DFT results

compound & space group & case & theory & remark & result \\
\hline
VHg & P2_1/m, monoclinic & - & HSE06 & doubtful: it includes the strain energy of another functional's geometry & E_f 0.24 eV/atom \\
InSbSeTe2 & R3m & at 2 GPa & HSE06+D3(BJ) & - & theoretical VBM–CBM gap 0.34 eV \\
C2As2F12N2Te4 & P2_1/c, monoclinic & at 3 GPa & HSE06+D3(BJ) & - & theoretical VBM–CBM gap 1.97 eV \\
Ca2SrUO6 & R-3, rhombohedral & - & PBEsol+U+D4 & - & c33 148.6 GPa; c44 45.64 GPa; Voigt-Reuss-Hill Poisson ratio ν_VRH 0.300; vL (polycrystal) 5.564 km s⁻¹; isotropic aggregate VS 2.975 km s⁻¹; θD^el 397.9 K \\
Pt6GaGe & I-42m, tetragonal & -1.6% biaxial strain in the (001) plane & r²SCAN & - & out-of-plane strain ε⊥ for the (001) orientation 2.118 % \\
Hf4SnS5Se5 & P3m1 & - & HSE06+D3 & - & theoretical smallest direct gap 1.896 eV \\
In3Y4Fe2 & P2/m, monoclinic & - & PBEsol & - & incompressibility 67 GPa \\
CsUF6 (caesium hexafluorouranate(V)) & R-3, rhombohedral & - & PBEsol+SOC & - & magnetization M 0.10 μB per atom \\